Computed values

Within DFT (r2SCAN), BaTaO₃ (space group #221) (at the lattice parameters of BaScO₃) is found to have an electronic density of states near the Fermi level (within about 0.2 eV) of 0.259 states/eV per atom, a direction-averaged Drude plasma frequency of 4.613 eV and a (ρλ)_avg over directions of 15.72 10⁻¹⁶ Ω m². Zn2CdTe3 (space group Cmc21) was studied in Stillinger-Weber (force field), where its Hill-averaged shear modulus GH equals 20.17 GPa, its E_VRH equals 53.16 GPa, its polycrystalline Poisson's ratio ν (Hill average) equals 0.318, its aggregate compressional wave velocity VP equals 3.625 km s⁻¹, its transverse wave speed cT in a polycrystalline solid equals 1.873 km s⁻¹ and its Debye temperature (elastic) equals 200.6 K.